Calculated properties

With TASK, we obtain for a near-interface V_Ga at HfO2/GaN(0001) (depth 3.5 Å in GaN, interface 1 = Ga-polar (0001) GaN meeting HfO2, 4 N nearest neighbours) (remark: one site in one model; the defect moves or rebonds away from this site; includes a wider rearrangement of the stack; not converged with the cell's size; an unsure charge correction; the same calculation in HSE06 missed its lab check) an effective U for charge state +3 of 1.02 eV. Calculations on C substituting for Si at the coincidence interface of tetragonal MoSi2(110) with bcc Ta(110) (1 solute per 1.06 nm², 3:7 surface unit cell match, twist angle 24.7°, Ta strain 1.4% and -3.1%) with GGA-PBEsol (remark: the same calculation in r2SCAN missed its lab check; an idealized interface, with no sites tried inside the Ta; the conductor would break within itself first) yield a Rice-Wang strengthening energy per solute atom (positive = strengthening, negative = embrittling), solute remaining on the Ta surface of -1.77 eV. Calculations on Mn substituting for Co at the Σ5 (310)[001] symmetric tilt grain boundary in fluorite CoSi2 (substituting on the most compressed Co site, one solute atom per 0.89 nm²) with r²SCAN (remark: not checked against measurements) yield a segregation energy relative to a substitutional site in bulk CoSi2 (negative = favorable segregation) of 0.02 eV. Calculations on a substitutional Sb impurity at the La site (Sb_La) in hexagonal La2O3 [P-3m1] (total magnetic moment 0 μB for q = 0 and 1 μB for q = -1) with HISS + one-dimensional multiphonon theory with HSE06 coupling (remark: one charge is never the lowest (negative U); from an extrapolated curve; such values missed their lab check badly, and real capture can be far faster) yield an electron capture cross section by direct multiphonon emission at 300 K for the defect in charge state 0 of 1.7e-20 cm². With GGA-PBEsol, we obtain for polar orthorhombic HfO2 with Ti substituting for 12.5% of the cations ((001) film, equibiaxial strain -2%, one SQS realization (Hf28Ti4O64), lowest unconstrained path found for polarization switching in 32 f.u.) (remark: not checked against measurements; the path passes a structure below both polar states) a ferroelectric switching barrier of 21.0 meV per formula unit. With r2SCAN+rVV10, we obtain for Cr/Cu(111) (single adatom) an adatom–Cu bond length (shortest) at the lowest-barrier diffusion transition state of 2.47 angstrom, an elevation above the unadsorbed surface's outermost atom at the activated state of the easiest hop of 2.02 angstrom, a Bader charge at the transition state of the lowest-barrier hop of 0.53 e and an absolute Hirshfeld spin moment of the adatom at the saddle point of the easiest hop of 4.62 μ_B. With LDA, we obtain for Sr:ZrO2, monoclinic P21/c, with Sr on 3.12% of cation sites, compensating V_O on 1.56% and uncompensated V_O on 1.56% of O sites (zero stress, one Zr31SrO62 special quasirandom structure (SQS)) (remark: not checked against measurements) a shortest pseudocubic lattice parameter of 5.086 angstrom, an intermediate edge length of the pseudocubic cell of 5.193 angstrom and a longest pseudocubic lattice parameter of 5.236 angstrom. With LAK ΔSCF on r2SCAN geometries, we obtain for an In atom (with a share of the trapped electrons; neighbours O at 2.08, 2.11, 2.45 and 2.55 Å; nearest metal Zn at 2.55 Å; 1.84 Å from the defect) at an O vacancy (charge 0; the missing O was bonded to 1 In and 2 Zn; nearest metals Zn at 1.7 Å, In at 1.8 Å, Zn at 2.3 Å, Zn at 3.4 Å and Zn at 3.5 Å) in amorphous In-Zn oxide (In:Zn = 1:1) (remark: not checked against measurements; a learned potential made the glass; the structure isn't a minimum in HSE06) an EB(In 3d) − ⟨EB(In 3d, defect-free film)⟩ of -0.63 eV.